Calculated properties

Crystal & System & Theory & Remark & Result \\
\hline
ruthenium substituted on a Si site at the CSL interface between C54-type TiSi$_2$(001) and bilayer graphene & one solute atom per 0.59 nm², matched at 1:4 surface cells, rotated by 0.1°, graphene strained by -2.8% and -3.4%, with a the shortest axis and c the longest & r2SCAN+rVV10 & the same calculation in r2SCAN missed its lab check; an idealized interface, with no sites tried inside the graphene; may depend strongly on the coverage; the fracture surfaces are metastable & change in ideal work of separation per segregant atom, Rice-Wang thermodynamic model, segregant on the TiSi$_2$ fracture surface (negative if embrittling) -0.13 eV; shift in the work of separation per unit interface area due to segregation, for cleavage leaving the solute on TiSi$_2$ -0.04 J m-2 \\
Co at the coincidence interface of Rh(111) with bcc Ta(110) & one solute atom per 0.75 nm², matched at 6:5 surface cells, rotated by 19.5°, Ta strained by -0.4% and -2.4% & DFT (PBEsol) & the same calculation in r2SCAN missed its lab check; an idealized interface, with no sites tried inside the Ta; the conductor would break within itself first & Δ(2γ_int) per solute atom in the Rice-Wang model, solute on the Rh fracture surface (negative = embrittling) -0.10 eV \\